crystal & symmetry & case & method & remark & result \\
\hline
beta-AlF$_{3}$ & - & holes in the valence band & HSE06+SOC & - & Seebeck coefficient at 300 K (doping 1e+18 per cm³) 728 μV/K; Seebeck coefficient at 300 K (doping 1e+19 per cm³) 530 μV/K; Seebeck coefficient at 300 K (doping 1e+20 per cm³) 336 μV/K; Seebeck coefficient at 300 K (doping 1e+21 per cm³) 162 μV/K \\
AgZnVO$_{4}$ & #82 & holes in the valence band & r2SCAN+SOC & The holes are so heavy that they may hop rather than move in bands, which the calculation assumes & Seebeck coefficient at 300 K (doping 1e+18 per cm³) 831 μV/K; Seebeck coefficient at 300 K (doping 1e+19 per cm³) 633 μV/K; Seebeck coefficient at 300 K (doping 1e+20 per cm³) 434 μV/K; Seebeck coefficient at 300 K (doping 1e+21 per cm³) 236 μV/K \\
RbAg$_{3}$S$_{2}$ & #12 & conduction electrons & HSE06+SOC & - & Seebeck coefficient at 300 K (doping 1e+18 per cm³) -326 μV/K; Seebeck coefficient at 300 K (doping 1e+19 per cm³) -147 μV/K; Seebeck coefficient at 300 K (doping 1e+20 per cm³) -43 μV/K \\
InAl3Sb4 & P-43m & holes & HSE06+SOC & - & Seebeck coefficient at 300 K (doping 1e+18 per cm³) 435 μV/K; Seebeck coefficient at 300 K (doping 1e+19 per cm³) 242 μV/K; Seebeck coefficient at 300 K (doping 1e+20 per cm³) 88 μV/K; Seebeck coefficient at 300 K (doping 1e+21 per cm³) 27 μV/K \\
Cu3PSe2S2 & Pmn21 & holes & r2SCAN+SOC & The undoped crystal's own electrons and holes change the coefficient by 10 μV/K or more up to 10¹⁹ per cm³ at 900 K, and the second set's often at heavier doping and lower temperature too. Those values hang on the gap, and on giving electrons and holes the same relaxation time. r2SCAN usually makes a gap too narrow. HSE06 gives these bands a gap of 1.56 eV & Seebeck coefficient at 300 K (doping 1e+18 per cm³) 544 μV/K; Seebeck coefficient at 300 K (doping 1e+19 per cm³) 348 μV/K; Seebeck coefficient at 300 K (doping 1e+20 per cm³) 172 μV/K; Seebeck coefficient at 300 K (doping 1e+21 per cm³) 64 μV/K \\
Ba3Sc2F12 & P4/mbm & electrons & HSE06+SOC & The electrons are so heavy that they may hop rather than move in bands, which the calculation assumes & Seebeck coefficient at 300 K (doping 1e+18 per cm³) -683 μV/K; Seebeck coefficient at 300 K (doping 1e+19 per cm³) -485 μV/K; Seebeck coefficient at 300 K (doping 1e+20 per cm³) -289 μV/K; Seebeck coefficient at 300 K (doping 1e+21 per cm³) -113 μV/K \\
BaAlH5 & Pna21 & electrons & r2SCAN+SOC & - & Seebeck coefficient at 300 K (doping 1e+18 per cm³) -641 μV/K; Seebeck coefficient at 300 K (doping 1e+19 per cm³) -443 μV/K; Seebeck coefficient at 300 K (doping 1e+20 per cm³) -251 μV/K; Seebeck coefficient at 300 K (doping 1e+21 per cm³) -90 μV/K \\
ErAlGe & #63 & holes in the valence band & r2SCAN+SOC & The undoped crystal's own electrons and holes change the coefficient by 10 μV/K or more up to 10²¹ per cm³ at 300 K, up to 10²¹ at 600 K and up to 10²¹ at 900 K, and the second set's often at heavier doping and lower temperature too. Those values hang on the overlap, and on giving electrons and holes the same relaxation time. r2SCAN can close a real gap & Seebeck coefficient at 300 K (doping 1e+18 per cm³) 7 μV/K; Seebeck coefficient at 300 K (doping 1e+19 per cm³) 7 μV/K; Seebeck coefficient at 300 K (doping 1e+20 per cm³) 7 μV/K; Seebeck coefficient at 300 K (doping 1e+21 per cm³) 7 μV/K \\